Simulation summary

Compound & Symmetry & Method & Static permittivity \\
\hline
BeZn$_{2}$SeTe$_{2}$ & Imm2, no. 44 & DFT-r2SCAN & 10 \\